DFT results

ordered Cs₂Sb₁.₅P₁.₅ (space group No. 8) by PBE → nearest-neighbor distance averaged over P atoms 2.142 Å